First-principles data

Formula, Space group, Case, Theory, Remark, Formation energy [eV]
Y6CoSn2, P31m, "neutral Y-on-Sn antisite, 27-atom cell, from the pure elements", DFT-PBEsol, -, 2.16
orthorhombic Zr-Ti-Rh compound Zr2TiRh3, "Immm, orthorhombic", "Rh_i⁰ defect, 36-atom supercell, elemental reference states", DFT-r2SCAN, doubtful: two programs disagree under PBEsol, 2.76
cubic V-Rh-Ga compound V6RhGa, "Pm-3, cubic", "Va_Ga⁰ defect, 32-atom supercell, elemental reference states", DFT-PBEsol, -, 3.84
triclinic Zn7CdS6Se2, "P1, triclinic", "V_Zn⁰ defect (site 7 of 7), 32-atom supercell, elemental reference states", AM05, doubtful: it includes the strain energy of another functional's geometry, 3.74
tetragonal Mg-La-Ga compound Mg4LaGa3, "P4/mmm, tetragonal", "V_Ga⁰ defect (8-fold site), 32-atom supercell, elemental reference states", PET-OMAD-S (machine-learned potential), -, 1.07
Ge8SSe6Te, P1, "neutral Ge vacancy (site 4 of 8), 32-atom cell, from the pure elements", DFT-PBEsol, doubtful, 0.57
trigonal hafnium titanium phosphide HfTiP, "P31m, trigonal", "V_Ti⁰ defect, 27-atom supercell, elemental reference states", optB88-vdW, doubtful: it includes the strain energy of another functional's geometry, 1.25
CaNiSi3, I4mm, "neutral Ca vacancy, 25-atom cell, from the pure elements", DFT-HSE06, doubtful: it includes the strain energy of another functional's geometry, 3.13